Simulation summary

FeIr4 (C2/m), biaxially strained by -3% in the (001) plane by DFT (LDA) -> density of states N(E) averaged over approximately E_F ± 0.4 eV 0.989 states/eV per atom, highest spin magnetic moment among all atomic sites 1.859 μB
triclinic copper tungstate (P-1) by vdW-DF-C09 -> density of states N(E) averaged over approximately E_F ± 0.4 eV 0.413 states/eV per atom
CeSb5 (C2/m) by DFT-HSE06 -> density of states N(E) averaged over approximately E_F ± 0.4 eV 0.614 states/eV per atom
PbCdSn2Se4 (Fmmm) by TM -> density of states N(E) averaged over approximately E_F ± 0.4 eV 0.090 states/eV per atom
NbMoWReSe8 (Pmm2) by OFR2 -> density of states N(E) averaged over approximately E_F ± 0.4 eV 0.428 states/eV per atom
RhSn2 (Cmce), biaxially strained by +1% in the (010) plane by TM -> density of states N(E) averaged over approximately E_F ± 0.4 eV 0.386 states/eV per atom
Zr2Pt2Te3Se5 (Pm), uniaxially strained by -0.8% along [010] by r²SCAN+rVV10 -> density of states N(E) averaged over approximately E_F ± 0.4 eV 0.184 states/eV per atom, strain energy per atom 0.542 meV/atom, σ (uniaxial, tension positive) -0.852 GPa
Sn4SeS3Te4 (Cm) by HSE06+D3(BJ) -> density of states N(E) averaged over approximately E_F ± 0.4 eV 0.099 states/eV per atom
Ni5Al3 (P3m1), ferromagnetic order by DFT (LDA) -> density of states N(E) averaged over approximately E_F ± 0.4 eV 1.033 states/eV per atom, DOS spin polarization near E_F -28.35 %, highest spin magnetic moment among all atomic sites 0.528 μB
RbPdAu3C6N6 (P312) by vdW-DF2 (remark: doubtful: the average over energy may be far from the value at the Fermi level itself, and can even change the other way) -> density of states N(E) averaged over approximately E_F ± 0.4 eV 0.330 states/eV per atom
WCr10 (C2/m), +0.5% biaxial strain in the (010) plane by DFT-PBEsol -> density of states N(E) averaged over approximately E_F ± 0.4 eV 0.769 states/eV per atom, strain energy per atom 1.078 meV/atom, avg. in-plane stress (+ = tension) 2.917 GPa
Nb8CuNi3Ga12 (R-3m), using the Nb8CuNi3Al12 cell parameters by BEEF-vdW -> density of states N(E) averaged over approximately E_F ± 0.4 eV 0.497 states/eV per atom